DFT results

Q: What does r2SCAN give for monoclinic Na4LiIO6 (C2/m, no. 12)?
A: The static relative permittivity is 7.

Task: estimate the r2SCAN result for CaGaAsF (R-3m).
Answer: total magnetic moment per atom 0.0 μB per atom

Q: What does DD-r2SCANH with spin-orbit coupling give for tetragonal HgAl2Te4 (P-42m, no. 111)?
A: The computed electronic band gap is 1.6 eV.

Task: estimate the r2SCAN result for monoclinic ordered Ta0.5Nb0.5S3 (Pm, no. 6) (wavelength: 633, thickness: 10).
Answer: minimum plasma energy over polarizations 0.84 eV, photon-energy span of the optically clear window above the lowest-lying plasmon mode 0.00 eV, R at 633 nm 29 %, plasmonic figure of merit −ε′/ε″ at 633 nm 0.00, lightness in CIE L*a*b* colour space 55 and a* 11